First-principles data

According to GGA-PBEsol, a substitutional tungsten impurity at the gallium site (W_Ga) in alpha-Ga2O3 (in the q = +3 charge state) has a smallest eigenvalue of the on-site force-constant matrix of W of 37.0 eV/Å², an intermediate principal value of the onsite force-constant tensor Φii of the tungsten atom of 43.4 eV/Å² and an on-site IFC of W (stiffest axis) of 43.4 eV/Å².